Calculated properties

crystal, case, theory, remark, result
amorphous Ga-Zn oxide (Ga:Zn = 2:1), "O atom (bonded to 2 Ga and 1 Zn; 3.40 Å from the defect) at interstitial H (charge -1; as a hydroxyl; nearest metals Ga at 2.5 Å, Zn at 2.5 Å, Zn at 2.5 Å, Zn at 2.6 Å and Ga at 2.7 Å)", HSE06 on r2SCAN geometries, such values missed their lab check; a learned potential made the glass; metals trap two of the electrons; includes a lasting rearrangement of the glass, nuclear quadrupole coupling constant C_Q of ¹⁷O 5.50 MHz
am-Ga2O3, "O atom (bonded to 3 Ga; 3.00 Å from the defect) at interstitial H (charge +1; as a hydroxyl; nearest metals Ga at 2.4 Å, Ga at 2.5 Å, Ga at 2.7 Å, Ga at 3.0 Å and Ga at 3.5 Å)", LAK on r2SCAN geometries, such values missed their lab check; a learned potential made the glass; includes a lasting rearrangement of the glass, nuclear quadrupole coupling constant C_Q of ¹⁷O 4.28 MHz
amorphous In-Ga-O with In:Ga = 1:1, "O atom (bonded to 2 In and 1 Ga; 3.55 Å from the defect) at an O vacancy with one H 4.3 Å away (charge -1; as H on metal; the missing O was bonded to 1 In and 2 Ga; the metals nearest to the vacant site are Ga at 1.6 Å, Ga at 1.7 Å, In at 1.8 Å, Ga at 2.7 Å and Ga at 4.2 Å)", LAK on r2SCAN geometries, "such values missed their lab check; a learned potential made the glass; metals trap two of the electrons, and in HSE06 such forms are almost never as stable as charge +1", nuclear quadrupole coupling constant C_Q of ¹⁷O 4.52 MHz
amorphous In-Ga-Zn-O (In:Ga:Zn = 3:2:1), "O atom (bonded to 2 In and 1 Ga; 3.01 Å from the defect) at interstitial H (charge +1; as a hydroxyl; nearest metals Ga at 2.4 Å, In at 2.5 Å, In at 2.8 Å, In at 2.9 Å and In at 3.0 Å)", LAK on r2SCAN geometries, such values missed their lab check; a learned potential made the glass, nuclear quadrupole coupling constant C_Q of ¹⁷O 4.36 MHz
amorphous In-Ga-Zn oxide (In:Ga:Zn = 1:3:2), "O atom (bonded to 1 In and 2 Zn; 2.84 Å from the defect) at an O vacancy holding one H (charge +1; as H on metal; the missing O was bonded to 2 In, 1 Ga and 1 Zn; nearest metals In at 2.0 Å, Zn at 2.1 Å, In at 2.4 Å, Ga at 3.0 Å and Ga at 3.3 Å)", HSE06 on r2SCAN geometries, such values missed their lab check; a learned potential made the glass, nuclear quadrupole coupling constant C_Q of ¹⁷O 3.87 MHz
amorphous In-Zn oxide (In:Zn = 5:1), "O atom (of a hydroxyl; neighbours In at 2.05 Å (which has 4 O), In at 2.18 Å (6 O); H at 0.978 Å; 0.98 Å from the defect) at interstitial H (charge -1; as a hydroxyl; nearest metals In at 2.7 Å, In at 2.7 Å, In at 2.9 Å, In at 3.3 Å and In at 3.3 Å)", r²SCAN, "such values missed their lab check; a learned potential made the glass; metals trap two of the electrons, and in HSE06 such forms are almost never as stable as charge +1; includes a lasting rearrangement of the glass; the sign means little, as η is near 1", nuclear quadrupole coupling constant C_Q of ¹⁷O -6.83 MHz; quadrupole asymmetry parameter η 1
amorphous In-Ga-Zn-O (In:Ga:Zn = 1:2:1), "O atom (bonded to 1 In, 2 Ga and 1 Zn at 1.88 to 2.18 Å), quenched structure 8, no defects", HSE06 on r2SCAN geometries, such values missed their lab check; a learned potential made the glass, nuclear quadrupole coupling constant C_Q of ¹⁷O 3.84 MHz
amorphous Ga-Zn-O with Ga:Zn = 1:1, "O atom (of a hydroxyl; neighbours Zn at 1.88 Å (which has 4 O), Zn at 1.98 Å (4 O); H at 0.986 Å; 0.99 Å from the defect) at interstitial H (charge -1; as a hydroxyl; nearest metals Zn at 2.2 Å, Zn at 2.4 Å, Ga at 2.5 Å, Ga at 3.0 Å and Ga at 3.0 Å)", LAK on r2SCAN geometries, such values missed their lab check; a learned potential made the glass; metals trap two of the electrons; includes a lasting rearrangement of the glass, nuclear quadrupole coupling constant C_Q of ¹⁷O 6.66 MHz; quadrupole asymmetry parameter η 0.39
amorphous In-Ga-Zn-O (In:Ga:Zn = 4:1:1), "O atom (bonded to 2 In and 1 Ga; 3.93 Å from the defect) at an O vacancy (charge 0; the missing O was bonded to 2 In and 1 Ga; nearest metals In at 1.3 Å, In at 1.9 Å, Ga at 2.6 Å, Zn at 3.1 Å and In at 3.9 Å)", LAK on r2SCAN geometries, "such values missed their lab check; a learned potential made the glass; the sign means little, as η is near 1", nuclear quadrupole coupling constant C_Q of ¹⁷O 2.94 MHz
amorphous In-Ga-Zn-O (In:Ga:Zn = 2:3:1), "O atom (bonded to 1 In and 1 Ga at 1.79 to 2.01 Å), quenched structure 6, no defects", HSE06 on r2SCAN geometries, such values missed their lab check; a learned potential made the glass, nuclear quadrupole coupling constant C_Q of ¹⁷O -6.68 MHz
amorphous In-Ga-O with In:Ga = 1:5, "O atom (bonded to 1 In and 2 Ga; 3.83 Å from the defect) at an O vacancy holding one H (charge +1; as H on metal; the missing O was bonded to 3 Ga; nearest metals Ga at 1.8 Å, Ga at 2.0 Å, Ga at 2.1 Å, Ga at 3.1 Å and Ga at 3.6 Å)", HSE06 on r2SCAN geometries, such values missed their lab check; a learned potential made the glass, nuclear quadrupole coupling constant C_Q of ¹⁷O 4.95 MHz
amorphous Ga-Zn-O with Ga:Zn = 5:1, "O atom (bonded to 3 Ga at 1.84 to 2.07 Å), quenched structure 7, no defects", r²SCAN, such values missed their lab check; a learned potential made the glass, nuclear quadrupole coupling constant C_Q of ¹⁷O 5.16 MHz; quadrupole asymmetry parameter η 0.19
amorphous In-Zn-O with In:Zn = 2:1, "O atom (bonded to 3 In and 1 Zn; 3.70 Å from the defect) at interstitial H (charge +1; as a hydroxyl; nearest metals Zn at 2.4 Å, Zn at 2.5 Å, Zn at 2.5 Å, In at 2.8 Å and Zn at 2.9 Å)", HSE06 on r2SCAN geometries, "such values missed their lab check; a learned potential made the glass; the sign means little, as η is near 1", nuclear quadrupole coupling constant C_Q of ¹⁷O -3.23 MHz
am-In2O3, "O atom (of a hydroxyl; neighbours In at 2.15 Å (which has 6 O), In at 2.20 Å (6 O), In at 2.29 Å (6 O); H at 0.978 Å; 0.98 Å from the defect) at interstitial H (charge -1; as a hydroxyl; nearest metals In at 2.6 Å, In at 2.7 Å, In at 2.7 Å, In at 2.7 Å and In at 2.9 Å)", LAK on r2SCAN geometries, "such values missed their lab check; a learned potential made the glass; it may ionize in a larger cell; metals trap two of the electrons, and in HSE06 such forms are almost never as stable as charge +1", nuclear quadrupole coupling constant C_Q of ¹⁷O -6.59 MHz; quadrupole asymmetry parameter η 0.14
amorphous In-Zn-O with In:Zn = 1:2, "O atom (bonded to 2 In and 2 Zn; 2.84 Å from the defect) at interstitial H (charge -1; as H on metal; nearest metals Zn at 1.6 Å, Zn at 1.7 Å, Zn at 3.2 Å, Zn at 3.2 Å and Zn at 3.2 Å)", LAK on r2SCAN geometries, such values missed their lab check; a learned potential made the glass; usually not the lowest form at this charge, nuclear quadrupole coupling constant C_Q of ¹⁷O 0.50 MHz
amorphous In-Ga-Zn oxide (In:Ga:Zn = 1:4:1), "O atom (bonded to 1 In and 2 Ga; 2.68 Å from the defect) at interstitial H (charge -1; as a hydroxyl; nearest metals Ga at 2.4 Å, Ga at 2.5 Å, In at 2.5 Å, Ga at 3.3 Å and Ga at 3.5 Å)", r²SCAN, "such values missed their lab check; a learned potential made the glass; the structure isn't a minimum in HSE06; metals trap two of the electrons, and in HSE06 such forms are almost never as stable as charge +1; includes a lasting rearrangement of the glass", nuclear quadrupole coupling constant C_Q of ¹⁷O 5.33 MHz; quadrupole asymmetry parameter η 0.48
amorphous Ga-Zn-O with Ga:Zn = 1:5, "O atom (neighbours Zn at 1.87 Å (which has 3 O), Zn at 1.93 Å (4 O), Zn at 1.98 Å (4 O), Zn at 2.29 Å (4 O); 2.61 Å from the defect) at interstitial H (charge -1; as H on metal; nearest metals Zn at 1.7 Å, Zn at 1.7 Å, Ga at 2.9 Å, Zn at 3.2 Å and Zn at 3.2 Å)", r²SCAN, "such values missed their lab check; a learned potential made the glass; usually not the lowest form at this charge; the sign means little, as η is near 1", nuclear quadrupole coupling constant C_Q of ¹⁷O 3.70 MHz; quadrupole asymmetry parameter η 0.91
amorphous In-Ga-Zn-O (In:Ga:Zn = 3:1:2), "O atom (bonded to 1 In, 1 Ga and 1 Zn; 2.72 Å from the defect) at an O vacancy with one H 3.3 Å away (charge -1; as H on metal; the missing O was bonded to 3 In and 1 Zn; the metals nearest to the vacant site are In at 1.7 Å, In at 2.1 Å, In at 2.5 Å, In at 2.7 Å and Zn at 3.7 Å)", LAK on r2SCAN geometries, "such values missed their lab check; a learned potential made the glass; it may ionize in a larger cell; metals trap two of the electrons, and in HSE06 such forms are almost never as stable as charge +1", nuclear quadrupole coupling constant C_Q of ¹⁷O 5.17 MHz
amorphous In-Zn-O with In:Zn = 1:1, "O atom (bonded to 4 Zn; 3.46 Å from the defect) at interstitial H (charge -1; as a hydroxyl; nearest metals Zn at 2.4 Å, Zn at 2.5 Å, Zn at 2.8 Å, Zn at 2.8 Å and Zn at 2.8 Å)", r²SCAN, "such values missed their lab check; a learned potential made the glass; it may ionize in a larger cell; metals trap two of the electrons, and in HSE06 such forms are almost never as stable as charge +1", nuclear quadrupole coupling constant C_Q of ¹⁷O 2.14 MHz; quadrupole asymmetry parameter η 0.83
amorphous In-Ga oxide (In:Ga = 3:1), "O atom (bonded to 1 In and 2 Ga at 1.85 to 2.14 Å), defect-free, quenched sample 7", HSE06 on r2SCAN geometries, such values missed their lab check; a learned potential made the glass, nuclear quadrupole coupling constant C_Q of ¹⁷O 5.44 MHz
a-InGaZnO4 (cooling rate 3 K/ps), "O atom (bonded to 2 In and 2 Zn; 3.25 Å from the defect) at an O vacancy (charge +2; the missing O was bonded to 1 Ga and 2 Zn; nearest metals Zn at 2.1 Å, Ga at 2.1 Å, Zn at 2.9 Å, In at 2.9 Å and Ga at 3.1 Å)", r²SCAN, such values missed their lab check; a learned potential made the glass; includes a lasting rearrangement of the glass, nuclear quadrupole coupling constant C_Q of ¹⁷O 2.80 MHz; quadrupole asymmetry parameter η 0.77
amorphous In-Ga-Zn-O (In:Ga:Zn = 3:1:1), "O atom (bonded to 3 In and 1 Ga; 3.80 Å from the defect) at interstitial H (charge +1; as a hydroxyl; nearest metals In at 2.4 Å, Zn at 2.6 Å, In at 2.6 Å, In at 2.9 Å and Ga at 3.0 Å)", r²SCAN, such values missed their lab check; a learned potential made the glass, nuclear quadrupole coupling constant C_Q of ¹⁷O -2.64 MHz; quadrupole asymmetry parameter η 0.31
amorphous In-Ga oxide (In:Ga = 1:2), "O atom (bonded to 1 In and 2 Ga; 3.76 Å from the defect) at an O vacancy (charge 0; the missing O was bonded to 2 In and 1 Ga; nearest metals Ga at 1.6 Å, In at 1.7 Å, In at 2.7 Å, In at 2.9 Å and Ga at 3.4 Å)", LAK on r2SCAN geometries, such values missed their lab check; a learned potential made the glass, nuclear quadrupole coupling constant C_Q of ¹⁷O 4.93 MHz
amorphous In-Zn-O with In:Zn = 1:3, "O atom (bonded to 1 In and 3 Zn; 3.15 Å from the defect) at interstitial H (charge +1; as a hydroxyl; nearest metals Zn at 2.4 Å, Zn at 2.5 Å, In at 2.6 Å, In at 2.7 Å and In at 2.7 Å)", r²SCAN, such values missed their lab check; a learned potential made the glass, nuclear quadrupole coupling constant C_Q of ¹⁷O 2.71 MHz; quadrupole asymmetry parameter η 0.82
amorphous In-Ga-Zn oxide (In:Ga:Zn = 1:1:2), "O atom (bonded to 1 In, 1 Ga and 2 Zn; to 1 In, 1 Ga and 1 Zn without the defect; 3.77 Å from the defect) at interstitial H (charge -1; as a hydroxyl; nearest metals Zn at 2.5 Å, Zn at 2.6 Å, Zn at 2.6 Å, Zn at 2.6 Å and In at 2.7 Å)", LAK on r2SCAN geometries, "such values missed their lab check; a learned potential made the glass; it may ionize in a larger cell; metals trap two of the electrons, and in HSE06 such forms are almost never as stable as charge +1; includes a lasting rearrangement of the glass; the sign means little, as η is near 1", nuclear quadrupole coupling constant C_Q of ¹⁷O -2.14 MHz
amorphous In-Ga-Zn-O (In:Ga:Zn = 2:1:1), "O atom (bonded to 3 In and 1 Ga at 1.89 to 2.48 Å), quenched structure 8, no defects", HSE06 on r2SCAN geometries, such values missed their lab check; a learned potential made the glass, nuclear quadrupole coupling constant C_Q of ¹⁷O -3.81 MHz
amorphous In-Ga-O with In:Ga = 2:1, "O atom (bonded to 3 In at 2.09 to 2.14 Å), quenched structure 7, no defects", HSE06 on r2SCAN geometries, such values missed their lab check; a learned potential made the glass, nuclear quadrupole coupling constant C_Q of ¹⁷O 4.07 MHz
amorphous In-Ga-Zn-O (In:Ga:Zn = 1:3:6), "O atom (bonded to 4 Zn at 1.92 to 2.01 Å), quenched structure 5, no defects", r²SCAN, such values missed their lab check; a learned potential made the glass, nuclear quadrupole coupling constant C_Q of ¹⁷O 1.16 MHz; quadrupole asymmetry parameter η 0.27
amorphous In-Ga-Zn-O (In:Ga:Zn = 10:1:1), "O atom (bonded to 4 In at 2.13 to 2.45 Å), quenched structure 6, no defects", r²SCAN, such values missed their lab check; a learned potential made the glass, nuclear quadrupole coupling constant C_Q of ¹⁷O 2.32 MHz; quadrupole asymmetry parameter η 0.74